MACE-MPA-0 (machine-learned potential) run on Fe3CoNi8 (#47), under biaxial strain of -1.5% in the (100) plane finished: volume = 11.0 Å³/atom
DFT-HSE06 run on Hg3STe2 (#156) finished: calculated band gap = 0.00 eV
DFT (LDA) run on NbPtS4 (#10) finished: density of states within about 0.2 eV of the Fermi level = 0.612 states/eV per atom
PBE+D3(BJ) run on ordered GeS1.5Se0.5 (#156), in the unit cell of Sn2S3Se finished: mean distance to the nearest neighbour = 2.536 Å, mean distance from the Ge site to its 6 nearest neighbours = 2.543 Å
WC run on V2CO2, atomically thin sheet finished: density of states within about 0.2 eV of the Fermi level = 0.324 states/eV per atom
DFT-PBE run on Li2MgSb2O7 (#139) finished: mean electron effective mass = 0.34 m_e
GW (G₀W₀@PBE) run on magnesium telluride (MgTe) (#194), at a pressure of 8 GPa finished: calculated band gap = 1.71 eV; vs experiment: MgTe (zincblende, F-43m) at ambient pressure: band gap 3.4 eV (direct, low temperature)
DFT-PBEsol run on CrNbS4 (#65) finished: density = 4.130 g/cm³, mean distance to the nearest neighbour = 2.327 Å, lattice constant a = 8.025 Å, lattice constant b = 8.151 Å, lattice constant c = 3.358 Å, mean distance from the S site to its 3 nearest neighbours = 2.366 Å
B3LYP run on 2H-tungsten diselenide, ε_[0001] = -2.4%, uniaxial finished: calculated band gap = 1.70 eV; vs experiment: unstrained WSe2 (layer-type, P63/mmc): band gap 1.2 eV
AM05 run on LiBiO2 (#166) finished: calculated band gap = 1.12 eV
DFT-PBEsol run on spinel V3O4, under biaxial strain of +2.4% in the (001) plane (remark: doubtful) finished: energy relative to the unstrained cell = 1.704 meV/atom
DFT-PBEsol run on Co4GeSi3 (R3), +3% biaxial strain in the (0001) plane finished: energy relative to the unstrained cell = 23.52 meV/atom, mean in-plane stress, positive in tension = 11.12 GPa
DFT-PBE run on HfMoCN (#156) finished: density of states within about 0.2 eV of the Fermi level = 0.369 states/eV per atom, mean Fermi velocity = 3.500 10⁵ m/s
DFT (LDA) run on HfVS4, atomically thin sheet, in-plane uniaxial ε = -0.8%, ⊥ shortest lattice translation finished: work function = 5.92 eV
DFT (LDA) run on TiSn2S2Se4 (#156) finished: calculated band gap = 0.00 eV
RPBE+SOC run on Sn4Ge3 (#12), at a pressure of 2 GPa (remark: doubtful) finished: density of states within about 0.2 eV of the Fermi level = 0.462 states/eV per atom